DFT results

TaSc3O (space group Pm-3m, No. 221); HSE06; cell volume per atom: 17 Å^3/atom
Cs2SrOsO6 (space group Fm-3m), on the lattice of Rb2SrOsO6; PBEsol (remark: doubtful); average high-frequency dielectric constant: 4.718; direction-averaged n(0): 2.172
ordered Zn0.5Hg0.5Se (space group Cm, No. 8); LDA; highest Gamma-point phonon wavenumber of the calculated cell: 219.6 cm^-1; mixing enthalpy with respect to P63mc ZnSe and P63mc HgSe: 20.68 meV atom⁻¹
MgSiS3 (space group R-3, No. 148); r2SCAN+D3(BJ)-ATM; formation energy from the elements: -1.1 eV per atom
ordered MgSi0.75Ge0.25N2 (space group P1, No. 1), -1.2% strain applied along the [010] axis; PBEsol; static dielectric constant ε0: 9
Nb4CSb2P (space group P-3m1, No. 164); OFR2; cell volume per atom: 17 Å^3/atom
ZnNiY2 (space group P4/mmm, No. 123); PBEsol (remark: doubtful); mean Fermi speed: 4.168 10⁵ m/s
CsCd4P2As (space group P4/mmm); SG4; hole eff. mass (directional harmonic avg.): 0.171 mₑ; GH: 17.60 GPa; E_VRH: 44.60 GPa; C11: 80.66 GPa; C12: 16.78 GPa
inverse Heusler CoFe2Si (space group F-43m, No. 216), ε_biax = -0.75% in the (001) plane; r2SCAN (remark: without LO-TO splitting); top zone-centre optical mode: 347 cm^-1
WTa2VC3 (space group R3m); LDA; density of states within about 0.2 eV of the Fermi energy: 0.434 states/eV per atom
PtSr2H4 (space group I4/mmm, No. 139); LAK; hole eff. mass (directional harmonic avg.): 0.579 mₑ
ordered In0.2Ga0.4Al0.4N (space group I-4m2, No. 119); r2SCAN; lowest Γ-point phonon frequency excluding acoustic modes (imaginary reported as negative): 106.5 cm^-1; lattice thermal conductivity (κxx + κyy + κzz)/3 at room temperature: 72.89 W/m-K; lattice thermal conductivity perpendicular to the c axis at room temperature: 91.18 W/m-K; Tr(κL)/3 at room temperature with zero isotopic mass variance: 77.32 W/m-K